ZnGaInO4 [P2/m, monoclinic], nearest-neighbor V_In–V_O pair, ordered cation sublattice, sites In(6 O, d̄ = 2.19 Å) and O(3 In + 1 Zn, d̄ = 2.12 Å), M = 2 μB at q = +1 and 1 μB at q = 0; DD-r²SCAN (remark: one charge is never the lowest (negative U); such values missed their lab check); effective phonon energy ħΩ in charge state +1, along the +1/0 configuration coordinate 25 meV; E_rel (q = 0, from the q = +1 geometry) 1.43 eV; Huang–Rhys factor in charge state 0, starting from the geometry of charge state +1 43; effective phonon energy ħΩ in charge state 0, along the +1/0 configuration coordinate 30 meV; emission FWHM at 0 K for electron capture in charge state +1 0.51 eV
monoclinic HfO2, Sc_Hf, net magnetization 1 μB (q = 0), 0 μB (q = -1); hybrid DFT (HSE06) (remark: the same atoms are lower as another defect; such values missed their lab check); effective phonon energy ħΩ in charge state 0, along the 0/-1 configuration coordinate 28 meV; E_rel (q = -1, from the q = 0 geometry) 1.27 eV; Huang–Rhys factor in charge state -1, starting from the geometry of charge state 0 35; effective phonon energy ħΩ in charge state -1, along the 0/-1 configuration coordinate 32 meV; emission FWHM at 0 K for electron capture in charge state 0 0.55 eV
HfZrO4 [Pc], Pt on Hf's site, net spin 1 μB at charge +1 and 0 μB at charge 0; DFT (r2SCAN) (remark: such values missed their lab check); effective phonon energy ħΩ in charge state +1, along the +1/0 configuration coordinate 33 meV; E_rel (q = 0, from the q = +1 geometry) 0.84 eV; Huang–Rhys factor in charge state 0, starting from the geometry of charge state +1 19; effective phonon energy ħΩ in charge state 0, along the +1/0 configuration coordinate 35 meV; emission FWHM at 0 K for electron capture in charge state +1 0.49 eV
alpha-quartz SiO2 [P3_221, trigonal], Be_Si, net magnetization 1 μB (q = +1), 0 μB (q = 0); DFT (r2SCAN) (remark: the same atoms are lower as another defect; the spin is unsure; such values missed their lab check); effective phonon energy ħΩ in charge state +1, along the +1/0 configuration coordinate 25 meV; E_rel (q = 0, from the q = +1 geometry) 0.98 eV; Huang–Rhys factor in charge state 0, starting from the geometry of charge state +1 23; effective phonon energy ħΩ in charge state 0, along the +1/0 configuration coordinate 32 meV; emission FWHM at 0 K for electron capture in charge state +1 0.62 eV